formula	system	method	remark	result
amorphous Al<sub>2</sub>O<sub>3</sub> film surface with an areal OH density of 7.2/nm²	reaction O-H* + MoO2Cl2 → O-MoO2Cl* + HCl at a full inhibitor layer of HCOOH (bound by HCOOH + OH* → CHO2* + H2O; 4.5 per nm²), 1.11 nm² cell	optB88-vdW//r2SCAN+rVV10	not checked against measurements; one patch of a glass that a learned potential made; the slab has a lower form	ΔE<sub>rxn</sub> (separated reactants → adsorbed products) 0.49 eV; ΔE<sub>rxn</sub> (separated reactants → separated products) 0.38 eV
*CH<sub>2</sub>NC → *CHNC + *H over Rh(111)	-	r2SCAN+rVV10//rev-vdW-DF2	not checked against measurements; the slab's lower magnetic state isn't used	surface reaction energy ΔE, each adsorbate in its own cell -0.05 eV